Computed values

At the r2SCAN on HSE06 geometries level, a Ru_i center in 4H-SiC (space group P63mc, no. 186) (4H polytype, charge +1, spin 1/2, about Cs symmetry, nucleus: Si with 4 C at 1.78 to 2.01 Å and 1 Ru at 2.17 Å, 2.17 Å from the atom with the most spin, mean of 2 alike) (remark: the isotropic part lacks core polarization) shows an isotropic part of the ²⁹Si hyperfine tensor of -9.83 MHz and a b(²⁹Si) (A∥ = a + 2b) of -6.81 MHz.